crystal; space group; system; method; result
rhombohedral CdZnTe2; R3m; Li-on-Cd substitution, defect formation energy minimized over growth conditions; r2SCAN+rVV10 with HSE06 band edges; defect formation energy at mid-gap -0.01 eV
zinc-blende InP; F-43m; Be-on-In substitution next to a P vacancy defect; r2SCAN; "binding energy for (Be_In-Vac_P)•• formed from Be_In′ + Vac_P••• (isolated defects minus complex) 1.23 eV; binding energy for (Be_In-Vac_P)× formed from Be_In′ + Vac_P• (isolated defects minus complex) 0.71 eV"
rhombohedral PtO2N2; R-3m; N vacancy defect; DD-RSH-CAM; "(+1/0) thermodynamic transition level above the valence band edge 0.96 eV; (+1/0) thermodynamic transition level below the conduction band edge 3.79 eV"
hexagonal GaN; -; Be-on-Ga substitution next to a Li-on-Ga substitution; r2SCAN; lowest energy found at a separation of 4.5 Å relative to the nearest-neighbor pair (charge state -3) -0.31 eV
tetragonal Ca4AuSn3; P4/mmm; (100) face, top layer half a plane of Ca, then AuSn3; r2SCAN; surface energy σ 1.00 J/m2
rutile GeO2; -; Al-on-Ge substitution next to a F-on-O substitution; HSE06; "binding energy for Fermi level at the valence band maximum (isolated defects minus complex) 0.46 eV; binding energy for Fermi level in the middle of the gap (isolated defects minus complex) 0.69 eV; binding energy for Fermi level at the conduction band minimum (isolated defects minus complex) 0.69 eV; binding energy for neutral pair from neutral constituents (isolated defects minus complex) 4.19 eV"
hexagonal In4Se3S; P63mc; neutral Se vacancy defect, Wyckoff position 2b at (1/3, 2/3, 0.96), in the Se-rich limit; r2SCAN+rVV10; E_form 2.46 eV
rhombohedral La2ZnSnO6; R-3; (10-14) face, top layer 2 O, then La2ZnSnO2, from the bulk band edges; HSE06; VBM depth below vacuum 6.87 eV